NbPt2SeS2Te3 [Cm] by PET-OMAD-S (machine-learned potential) (remark: doubtful: it includes the strain energy of another functional's geometry) → E_mix (ref. NbPt2Se3Te3 and NbPt2S3Te3, both Cm) -6.800 meV/atom